{"formula": "Ti4Ru", "sg": "P-1", "xc": "DFT (PBEsol)", "density of states within about 0.4 eV of the Fermi level [states/eV per atom]": 1.239}
{"formula": "CdZn5S6", "sg": "R3", "case": "neutral S_i center, 24-atom cell, chemical potentials of the pure elements", "xc": "r²SCAN+rVV10", "formation energy [eV]": 1.64}
{"formula": "KNa2P", "sg": "Fm-3m", "case": "(110) surface, 10.1 Å film", "xc": "r2SCAN meta-GGA", "electron affinity [eV]": 2.04}
{"formula": "C15 TaCo2", "sg": "Fd-3m", "xc": "r2SCAN meta-GGA", "density of states within about 0.4 eV of the Fermi level [states/eV per atom]": 1.009, "spin polarisation near the Fermi level [%]": 4.69, "largest spin moment on one atom [μB]": 1.460}
{"formula": "In3AlP2As2", "sg": "C2", "case": "neutral V_As center, supercell of 32 atoms", "xc": "BEEF-vdW", "calculated widest gap near the Fermi level [eV]": 0.440, "calculated gap between filled and empty levels [eV]": 0.000}
{"formula": "Mn2AlZn", "sg": "P4/mmm", "xc": "SOGGA", "remark": "doubtful: it includes the strain energy of another functional's geometry", "energy of mixing from MnAl and MnZn in the P4/mmm structure [meV/atom]": -19.05}
{"formula": "Rb2AgCuBr4Cl2", "sg": "I4/mmm", "case": "Te substituting for Cl, 1 in 8", "xc": "HSE06 hybrid DFT", "largest spin moment on one atom [μB]": 0.382}
{"formula": "Pd8ZnIn2(110)", "sg": "C2/m", "case": "t_film = 7.8 Å", "xc": "DFT (PBEsol)", "density of states within about 0.2 eV of the Fermi level [states/eV per atom]": 0.478}
{"formula": "NbWS3Te", "sg": "Pmm2", "case": "Al_W center (10-fold site), 1 of 4 replaced", "xc": "DFT-LDA", "density of states within about 0.4 eV of the Fermi level [states/eV per atom]": 0.442}
{"formula": "kesterite Cu2ZnSnSe4", "experiment": "band gap = 1.0 eV (direct)", "xc": "LAK", "remark": "doubtful", "calculated widest gap near the Fermi level [eV]": 0.375}
{"formula": "Sr5Se4Te(001)", "sg": "I4/m", "case": "t_film = 12.6 Å", "xc": "HSE06 hybrid DFT", "calculated band gap [eV]": 3.02}
{"formula": "δ-AuSn", "case": "Pd_Sn center, 25% Pd substitution", "xc": "r²SCAN+SOC", "density of states within about 0.4 eV of the Fermi level [states/eV per atom]": 0.452}
{"formula": "Sc2Ni6Si(001)", "sg": "C2/m", "case": "t_film = 10.7 Å", "xc": "HSE06 hybrid DFT", "calculated band gap [eV]": 0.00}
{"formula": "MgSc2Au2", "sg": "P4/mbm", "case": "(100) surface, 15.3 Å film", "xc": "r²SCAN+D3(BJ)", "remark": "doubtful: the cells may differ in a second way, such as a distortion that only some of them made, so their differences needn't come from the stated change", "density of states within about 0.2 eV of the Fermi level [states/eV per atom]": 0.699}
{"formula": "wadsleyite (Mg2SiO4)", "sg": "Imma", "case": "Mn substituting for Si, 1 in 8", "xc": "r²SCAN+rVV10", "remark": "doubtful: the cell isn't fully relaxed", "net spin moment of the cell [μB]": 3, "largest spin moment on one atom [μB]": 2.428}
{"formula": "Hf3Si2(101)", "sg": "P4/mbm", "case": "t_film = 9.6 Å", "xc": "HSE06 hybrid DFT", "density of states within about 0.2 eV of the Fermi level [states/eV per atom]": 0.550}
{"formula": "Rb2MgMnF6", "sg": "P4/mmm", "case": "Ca_Mg center, 1 of 4 replaced", "xc": "optB88-vdW", "remark": "not the ground state", "calculated widest gap near the Fermi level [eV]": 2.070, "calculated gap between filled and empty levels [eV]": 2.070}
{"formula": "Au2Zn2In", "sg": "I4/mmm", "case": "Sn_In center, 1 of 5 replaced", "xc": "DFT (PBEsol)", "density of states within about 0.4 eV of the Fermi level [states/eV per atom]": 0.301}
{"formula": "Ca2AsI", "sg": "R-3m", "case": "neutral I_i center, 28-atom cell, chemical potentials of the pure elements", "xc": "r2SCAN meta-GGA", "formation energy [eV]": 1.53}
{"formula": "CaMgNiGe2", "sg": "I-4m2", "case": "neutral O interstitial, 25-atom cell, from the pure elements", "xc": "r²SCAN-L", "remark": "doubtful: it includes the strain energy of another functional's geometry", "formation energy [eV]": -2.26}
{"formula": "Ag3BiTe4", "sg": "C2/m", "case": "neutral V_Te center (next to 4 Ag and 2 Bi), supercell of 24 atoms", "xc": "r2SCAN meta-GGA", "density of states within about 0.4 eV of the Fermi level [states/eV per atom]": 0.353}
{"formula": "CaAuInGa(100)", "sg": "C2/m", "case": "t_film = 15.6 Å", "xc": "HSE06 hybrid DFT", "calculated band gap [eV]": 0.00}
{"formula": "In5GaTeSe5", "sg": "Cm", "case": "sheet, 1 layer", "xc": "TASK", "remark": "doubtful", "electron affinity [eV]": 3.59}
{"formula": "Ga8PAs7", "sg": "R3", "xc": "HISS", "calculated widest gap near the Fermi level [eV]": 0.414, "calculated gap between filled and empty levels [eV]": 0.414}